## rutile TiO2 with 1 Ge for Ti in 8 formula units, (001) film at +2% biaxial strain, space group C2/m, the ideal rutile cell's axes a ≤ b
LDA results
remark: the same calculation in r2SCAN+rVV10 missed its lab check; functionals disagree on whether it's polar; r2SCAN+rVV10 missed a lab check of how strain shifts anatase's soft mode; undoped rutile TiO2 comes out much too soft
soft-mode frequency along the a axis: 45 cm^-1
frequency of the soft mode polarized along b: 45 cm^-1
frequency of the c-polarised soft phonon: 99 cm^-1
relative weight of the soft mode in the phonon part of the permittivity (E ∥ a): 0.58
fraction of the b-axis ionic permittivity due to the soft mode: 0.58
fractional soft-mode contribution to ε_ion along c: 0.63

## otherwise H-covered Si(110), band of the Ge-H stretch of GeH bonded to Ge and two Si (one mode per cell) at the reacting site before the step Cl* + H* → HCl(g) (at two bonded surface atoms (Ge-Cl and Ge-H)), 1.3 nm² cell
rev-vdW-DF2 results
harmonic frequency: 1988 cm^-1

## amorphous-phase Co20Al80, from a melt-quench simulation
PBEsol results
remark: a learned potential made the glass
density: 3.72 g/cm^3

## W (110), bare, reaction SiMe3(NEt2) → SiMe3* + NEt2* (SiMe3(NEt2) = (diethylamino)trimethylsilane), 1.13 nm² periodic slab model
rev-vdW-DF2//r2SCAN+rVV10 results
remark: r2SCAN+rVV10 missed its lab check on barriers
reaction barrier from the adsorbed state: 0.74 eV
E_TS − E(separated reactants): -0.17 eV

## an interstitial O2 molecule in amorphous In-Ga-Zn oxide (In:Ga:Zn = 1:3:2), at a site beside a void where it rests at charge 0 as a triplet O2 molecule, with O bonded to no metal, and O bonded to no metal
DD-PBE0 results
remark: a learned potential made the glass; not checked against measurements, and a related check on crystals missed; one site in one model
effective two-electron correlation energy (U_eff): 0.98 eV

## amorphous Si3N4 surface with 4.3 NH2 nm⁻² and 4.3 NH nm⁻², reaction NH2* + HCOOH → O2CH* + NH3, 1.16 nm² periodic slab model
r2SCAN+rVV10 results
remark: its edge-sharing tetrahedra may be unusually reactive; one patch of a glass that a learned potential made; the slab has a lower form
d(Si–O) of the new bond in the product: 1.69 Å

## monoclinic HfO2, C at an interstitial site (C_i), global-minimum configuration found for each charge state
r2SCAN results
remark: not checked against measurements
lowest eigenvalue of the elastic dipole tensor in charge state +2, with the Fermi level at the VBM (positive for lattice expansion): 3.6 eV
intermediate principal component of the defect elastic dipole in charge state +2, Fermi energy at the valence-band maximum, positive for a defect that expands the host: 8.2 eV
most positive principal value of the elastic dipole tensor for charge state +2, Fermi level pinned at the VBM (positive for an expansive defect): 13.1 eV

## AlN(0001) with 75% of the surface Al atoms bearing NH2 and 25% bearing NH3, reaction N-H* + HfCp(NMe2)3 → N-Hf(C5H5)(NMe2)2* + HNMe2 (HfCp(NMe2)3 = (cyclopentadienyl)tris(dimethylamido)hafnium), 1.00 nm² periodic slab model
r2SCAN+rVV10 results
remark: the polar slab has an unscreened field
q_Bader of the reacting Hf atom at the transition state: 2.40 e

## 4H-SiC (P6_3mc), Fe at the Si position (Fe_Si), 4H structure, h site of the Si sublattice, defect charge +1, 1 unpaired e⁻, 1 × 10^20 defects per cm³, scattering by free carriers omitted, mean over directions
r2SCAN + T-matrix and Boltzmann transport results
remark: this method missed its lab check on dopants that give free carriers; the defect's scattering is probably a little low; leaves out scattering by the defect's spin or reorientation
phononic thermal conductivity k_ph at 200 K: 428 W/mK
phononic thermal conductivity k_ph at 400 K: 164 W/mK
phononic thermal conductivity k_ph at 600 K: 107 W/mK

## a single Mo adatom on Pd(111)
transition-state theory on RPBE with PBEsol's prefactor results
remark: the same calculation in r2SCAN+rVV10 missed its lab check on barriers; functionals disagree on its spin; the slab's magnetism may be an artefact; only a scale, as the barrier is under 3 kT
Γ_hop per path in the easiest direction at 25 °C: 2.7e+11 s⁻¹
Γ_hop per path in the easiest direction at 100 °C: 4.7e+11 s⁻¹
Γ_hop per path in the easiest direction at 250 °C: 8.8e+11 s⁻¹
Γ_hop per path in the easiest direction at 400 °C: 1.3e+12 s⁻¹

## gas-phase reaction MoOF4 + cyclo[NHSiH2NHSiH2] → Mo(cyclo[NSiH2NHSiH2])(OH)F4, second reactant: a molecular model of a silazane ring of two Si; surface modeled: silicon nitride
CCSD(T)//ωB97X-D3(BJ) (ωB97X-V for some structures) results
remark: not checked against measurements; a structure keeps a stray imaginary mode
enthalpy of reaction at 298 K: 39.3 kJ/mol

## amorphous In-Ga oxide (In:Ga = 1:1), O atom (bonded to 1 In and 2 Ga; 3.46 Å from the defect) at an O vacancy (charge +2; the missing O was bonded to 1 In and 2 Ga; nearest metals Ga at 1.7 Å, Ga at 1.8 Å, In at 2.1 Å, Ga at 3.0 Å and Ga at 3.2 Å)
r2SCAN results
remark: not checked against measurements; a learned potential made the glass; without the cell's charged background, about 0.2 eV higher per unit of positive charge; with the core hole its sign may differ
initial-state O 1s core-level binding energy shift relative to the O average in the defect-free film: -0.02 eV
initial-state O 1s core-level shift (CLS) from the same atom's binding energy in the pristine structure: -0.43 eV

## V_O+NH near the interface of amorphous Al2O3 on amorphous InGaZnO4, 5.1 Å from interface 1 on the amorphous Al2O3 side
r2SCAN results
remark: one site in one model; one charge is only metastable; the glass itself may hold the carrier; the passivant doesn't stay bonded at the defect; the same calculation in HSE06 missed its lab check
thermodynamic charge-state transition energy (+1/0) measured from the valence band top of amorphous InGaZnO4: -0.32 eV

## Ba2TiO4 member of the Ruddlesden-Popper homologous series, -2% biaxially strained (001) film, I4/mmm structure, axes as in the high-symmetry RP parent cell, a ≤ b
PBEsol results
remark: not checked against measurements
a-axis length: 3.906 Å
b lattice parameter: 3.906 Å
unit-cell dimension c: 13.412 Å
V_cell/Z: 102.32 Å³
⟨B–X–B⟩ angle (B = octahedral cation, X = bridging anion): 180.0 degrees

## delta-YH2 (Fm-3m)
PBEsol + Boltzmann transport with electron-phonon scattering results
remark: the same calculation in r2SCAN missed its lab check on Hall coefficients for a constant mean free path
295 K ordinary Hall coeff. (low field, − for electrons, + for holes): 0.141 ×10⁻¹⁰ m³/C
Hall mobility limited by electron-phonon scattering at T = 295 K: 1.1 cm² V⁻¹ s⁻¹

## acetylacetone (enol) adsorbed on bare rutile TiO2(110), coverage 0.87 per nm², reacted: split into C5H7O2 (on Ti) and H (on O), 1 O-H bond opened
HSE06-D3//r2SCAN+rVV10 results
remark: depends on the slab's thickness; other products may be lower
energy change on reactive adsorption of the gas-phase molecule (negative if exothermic): -2.35 eV